DFT results

## Ru (0001), bare, (2,4-dimethylpentadienyl)(ethylcyclopentadienyl)ruthenium adsorbed on a full inhibitor layer of ethanol (bound by EtOH → C2H5O* + ½ H2; 5.7 per nm²), surface cell area 1.57 nm²
optB88-vdW//r2SCAN+rVV10 results
remark: not checked against measurements
adsorption energy for molecular (undissociated) adsorption, negative if favorable: -0.77 eV

## W (110), bare, bis(diethylamino)silane adsorbed on a full inhibitor layer of aniline (bound by aniline → C6H6N* + ½ H2; 2.7 per nm²), surface cell area 1.48 nm²
r2SCAN+rVV10 results
remark: not checked against measurements
adsorption energy for molecular (undissociated) adsorption, negative if favorable: -0.87 eV

## pristine (100) surface of TiN, H2 adsorbed on a full inhibitor layer of CF3COOH (bound by CF3COOH → C2O2F3* + ½ H2; 5.6 per nm²), surface cell area 1.78 nm²
RPBE//r2SCAN+rVV10 results
remark: r2SCAN+rVV10 missed its lab check on layers' densities and losses
adsorption energy for molecular (undissociated) adsorption, negative if favorable: 0.00 eV

## Cu (100), bare, bis(ethylcyclopentadienyl)ruthenium adsorbed, surface cell area 1.01 nm²
rev-vdW-DF2//r2SCAN+rVV10 results
remark: this method missed its lab check on desorption; crowded by its periodic images
adsorption energy for molecular (undissociated) adsorption, negative if favorable: -0.87 eV

## amorphous TiO$_2$ surface with an OH density of 4.1 nm⁻², bis(acetylacetonato)dicarbonylruthenium adsorbed, surface cell area 1.46 nm²
r2SCAN+rVV10 results
remark: not checked against measurements; a lower, reacted state exists; one patch of a glass that a learned potential made
adsorption energy for molecular (undissociated) adsorption, negative if favorable: -1.30 eV

## clean c-TaN(100), distorted, pentakis(dimethylamido)tantalum adsorbed on a full inhibitor layer of bis(dimethylamino)dimethylsilane (bound by SiMe2(NMe2)2 → SiC4H12N* + C2H6N*; 1.3 per nm²), surface cell area 1.54 nm²
optB88-vdW//r2SCAN+rVV10 results
remark: not checked against measurements; its electronic state is in doubt; the ideal slab's distortion is peculiar to this cell
adsorption energy for molecular (undissociated) adsorption, negative if favorable: -1.10 eV

## Pt (111), bare, MoO2Cl2 adsorbed on a full inhibitor layer of acetic acid (bound by AcOH → C2H3O2* + ½ H2; 7.2 per nm²), less one molecule per cell,, surface cell area 1.67 nm²
r2SCAN+rVV10 results
remark: not checked against measurements
adsorption energy for molecular (undissociated) adsorption, negative if favorable: -0.75 eV

## amorphous Si3N4 with 4.3 NH2 and 4.3 NH per nm², bis(ethylcyclopentadienyl)ruthenium adsorbed on a full inhibitor layer of phenol (bound by phenol → C6H5O* + H*; 1.7 per nm²), less one molecule per cell,, 1.16 nm² cell
ωB97M-V//r2SCAN+rVV10 results
remark: not checked against measurements; one patch of a glass that a learned potential made; the slab has a lower form
adsorption energy for molecular (undissociated) adsorption, negative if favorable: -1.36 eV

## amorphous SiO$_2$ surface with an OH density of 4.1 nm⁻², MoCl5 adsorbed on a full inhibitor layer of phenol (bound by phenol + OH* → C6H5O* + H2O; 4.1 per nm²), surface cell area 1.45 nm²
rev-vdW-DF2//r2SCAN+rVV10 results
remark: not checked against measurements; one patch of a glass that a learned potential made; the slab has a lower form
adsorption energy for molecular (undissociated) adsorption, negative if favorable: -0.61 eV

## hydroxylated wurtzite ZnO(0001), with 5.6 bridging OH per nm², Mo(CO)6 adsorbed, 1.08 nm² cell
HSE06-D3(BJ)//r2SCAN+rVV10 results
remark: not checked against measurements; the polar slab has an unscreened field
adsorption energy for molecular (undissociated) adsorption, negative if favorable: -0.62 eV

## model of the native oxide film on cobalt, wurtzite CoO(0001) with bridging OH at a surface density of 5.7 nm⁻², HfI4 adsorbed, surface cell area 1.40 nm²
rev-vdW-DF2//r2SCAN+rVV10 results
remark: not checked against measurements; includes a rearrangement of the surface; this method nearly closes the oxide's gap
adsorption energy for molecular (undissociated) adsorption, negative if favorable: -3.64 eV

## amorphous InGaZnO$_4$ surface with an OH density of 6.9 nm⁻², (1-ethyl-1,4-cyclohexadiene)(ethylbenzene)ruthenium adsorbed, surface cell area 1.16 nm²
rev-vdW-DF2//r2SCAN+rVV10 results
remark: not checked against measurements; crowded by its periodic images; one patch of a glass that a learned potential made; the slab has a lower form
adsorption energy for molecular (undissociated) adsorption, negative if favorable: -1.03 eV